DFT (r2SCAN) predicts that tetragonal V<sub>2</sub>ZnAl (P4/mmm) has a real permittivity ε′ at 633 nm of 11 and an imaginary relative permittivity (2nk) at 633 nm of 27.
DFT (r2SCAN) gives monoclinic NbNiAu (C2/m) a volume-normalised absorption cross-section of a small spherical particle in water over 400–700 nm of 11 μm²/μm³ and a volume-normalised absorption cross-section of a small spherical particle in water over 700–1350 nm of 4.1 μm²/μm³.
r²SCAN shifted to the HSE06 gap predicts that Pu2(CN2)3 (C2/m) has a static index of refraction (electronic only) of 2.14, a high-frequency dielectric constant ε<sub>∞</sub> of 4.58, a real refractive index (589 nm) of 2.24, a double refraction at long wavelengths of 0.720, an optical anisotropy Δn (589 nm) of 0.842 and a direct absorption onset at α = 1 μm⁻¹ of 2.76 eV.
DFT (r2SCAN) gives tetragonal MgAg<sub>4</sub>Zn<sub>2</sub> (I4/mmm) an ε<sub>2</sub>^inter(3 eV) of 3.8 and an ε<sub>2</sub>^inter(5 eV) of 2.4.